Simulation summary

| Crystal | Space group | Case | Functional | Remark | Electron effective mass m* [m_e] |
|---|---|---|---|---|---|
| rutile germania | P42/mnm | (001) biaxial strain, ε = -3% | DFT (PBE) | - | 0.22 |
| Cu2GaAlO4 | P-3m1 | +1% uniaxial strain along [0001] | revPBE+D3(BJ) | - | 0.53 |
| HfZr2S3Se3 | P3m1 | under uniaxial strain of -1.5% in the [11-20] direction | rev-vdW-DF2 | - | 0.45 |
| YIn2GaO6 | R3 | - | DFT (PBE) | - | 0.25 |
| GeSi2N4 | Pm | +1.5% (100) biaxial strain, out-of-plane dimension fixed | GFN1-xTB (tight binding) | - | 0.79 |
| ScLu2AlO6 | P-6m2 | - | DFT (PBE) | - | 0.88 |
| Ga2AlP2Sb | Imm2 | - | DFT (r2SCAN) | - | 0.23 |
| In3Ga2AlP6 | C2 | - | AM05 | - | 0.11 |
| Al4PAs2Sb | Pm | - | PBE+D3(BJ) | doubtful | 0.24 |
| Mg2Pt3O8 | P63mc | - | LDA+U | - | 1.34 |
| ordered W0.75Mo0.25O3 | P4 | (100) biaxial strain, ε = -3.6% | DFT (PBEsol) | doubtful | 0.24 |
| ordered Sc0.5In0.5N | P4/mmm | - | DFT (r2SCAN) | - | 0.13 |
| ordered Ga0.5Al0.5As | Cm | under uniaxial strain of +1.6% in the [100] direction | DFT (PBEsol) | - | 0.07 |
| CsLiSnN2 | P-4m2 | - | DFT (PBEsol) | - | 0.20 |
| HfZr2S6 | P-3m1 | +1.5% shear strain between [1-100] and [11-20] | rev-vdW-DF2 | doubtful | 0.58 |
| K4NaAgCl6 | Cmmm | - | revPBE+D3(BJ) | - | 0.54 |
| InAlO3 | R32 | - | DFT (PBEsol) | - | 0.26 |
| ordered Ga0.25Al0.75N | Cm | +1% (001) biaxial strain, out-of-plane dimension fixed | DFT (r2SCAN) | - | 0.27 |
| Sr2HfSnO6 | P4/mmm | P = 2.5 GPa | DFT (PBEsol) | - | 0.32 |
| CaLa2TiO6 | P21/c | under uniaxial strain of -0.75% in the [010] direction | DFT-LDA | - | 1.50 |
| ordered BeI1.25Br0.75 | P1 | P = 1 GPa | r2SCAN+D3(BJ) | doubtful | 0.49 |
| Na3Cu5O4 | Cm | - | PBE+D3(BJ) | - | 1.04 |
| ordered WS1.25Se0.75 | P3m1 | (0001) biaxial strain, ε = -0.5% | GFN1-xTB (tight binding) | - | 0.60 |
| SrAl2HfO6 | R32 | - | DFT (r2SCAN) | - | 0.72 |